Simulation summary

We ran PBE+D4 on the (100) facet of BaAl2Te4 [I422, no. 97] (12.7 Å film) (remark: doubtful: it includes the strain energy of another functional's geometry) and found that its surface energy is 0.33 J/m². When the (100) facet of WIrO4 [Cmmm, no. 65] (9.8 Å film) is calculated with PET-OMat-S (machine-learned potential), the surface energy is 1.60 J/m². We ran PBE on the (001) surface of CoNiGeSi [P21/m] (17.8 Å film) and found that its surface energy is 1.61 J/m². We ran PET-MAD-S 1.6 (machine-learned potential) on the (010) facet of In3GaAs2Sb2 [Cm, no. 8] (6.6 Å film) and found that its surface energy is 0.56 J/m². We ran revPBE on the (10-10) facet of Al2NP [R-3m, no. 166] (5.5 Å film) (remark: doubtful: it includes the strain energy of another functional's geometry) and found that its surface energy is 0.16 J/m². We ran optB88-vdW on the (110) facet of Nb2SiC [P4/mmm, no. 123] (4.8 Å film) (remark: doubtful: it includes the strain energy of another functional's geometry) and found that its surface energy is 0.60 J/m². We ran BLYP on the (100) facet of B3N2As [Imm2, no. 44] (8.6 Å film) (remark: doubtful: it includes the strain energy of another functional's geometry) and found that its surface energy is -0.30 J/m². When the (010) facet of ZrTiN2 [Pmmn, no. 59] (8.9 Å film) is calculated with PBE, the surface energy is 1.28 J/m². When the (010) facet of Hf3ZrCN [Amm2, no. 38] (7.5 Å film) is calculated with PBEsol, the surface energy is 2.31 J/m². When the (100) facet of MoGeSi [Pmn21, no. 31] (5.0 Å film) is calculated with PBE (remark: doubtful: it includes the strain energy of another functional's geometry), the surface energy is 1.96 J/m². We ran SevenNet-0 (machine-learned potential) on the (010) surface of YInScAlN4 [Cm] (8.8 Å film) and found that its surface energy is 0.96 J/m². We ran PBE on the (100) surface of TiTaGeSi3 [C2] (8.5 Å film) and found that its surface energy is 1.82 J/m². We ran PET-OMat-S+D3(BJ) (machine-learned potential) on the (010) facet of InAl2AsSb2 [Cm, no. 8] (8.7 Å film) and found that its surface energy is 0.68 J/m². When the (110) facet of molybdenum monoboride (MoB) [I41/amd, no. 141] (6.6 Å film) is calculated with PBEsol (remark: doubtful: it includes the strain energy of another functional's geometry), the surface energy is 3.03 J/m². When the (11-20) facet of Tl2VCS [P-6m2, no. 187] (6.8 Å film) is calculated with PET-OMat-S (machine-learned potential), the surface energy is 0.10 J/m². When the (11-20) facet of Si2CGe [P3m1, no. 156] (3.4 Å film) is calculated with r2SCAN, the surface energy is 0.41 J/m². When the (100) facet of Al5NP4 [Imm2, no. 44] (3.7 Å film) is calculated with PBE, the surface energy is 0.62 J/m². When the (10-10) facet of w-indium nitride (6.1 Å film) is calculated with MACE-MPA-0+D3(BJ) (machine-learned potential), the surface energy is 1.49 J/m². We ran PBE on the (100) facet of Hf3WO8 [Cmmm, no. 65] (3.4 Å film) and found that its surface energy is 1.66 J/m². When the (11-20) facet of HgZnS2 [R3m, no. 160] (5.9 Å film) is calculated with MACE-MPA-0 (machine-learned potential), the surface energy is 0.26 J/m². When the (100) facet of Ba4In2S5Te2 [P4/mbm, no. 127] (8.5 Å film) is calculated with PBE, the surface energy is 0.36 J/m². Experimentally, SiO2 (amorphous) has a mean surface energy of 0.26 J/m² (296 K, total surface energy, anhydrous, heat of solution). We ran PBE on the (100) facet of alpha-cristobalite silica (7.6 Å film) and found that its surface energy is 0.51 J/m². When the (101) surface of W2B [I4/mcm] (9.0 Å film) is calculated with LDA (remark: doubtful: it includes the strain energy of another functional's geometry), the surface energy is 3.94 J/m². We ran SCAN on the (110) facet of CsCl-type ruthenium monosilicide [Pm-3m, no. 221] (12.5 Å film) (remark: doubtful: it includes the strain energy of another functional's geometry) and found that its surface energy is 1.95 J/m².